{"compound": "clean Ru(0001)", "system": "surface Ru atom (bonded to 9 Ru, and to O and C of the adsorbate; level with the adsorbate-free surface's top heavy atom; one of 2 alike) beside intact adsorbed CO2, coverage = 0.99/nm2", "method": "PBEsol ΔSCF on r2SCAN+rVV10 geometries", "Fermi-referenced Ru 3d5/2 XPS binding energy calibrated to a single measured peak [eV]": 279.90, "ruthenium 3d5/2 core-electron binding energy shift (ΔCEBE) from the same level in the substrate [eV]": -0.09}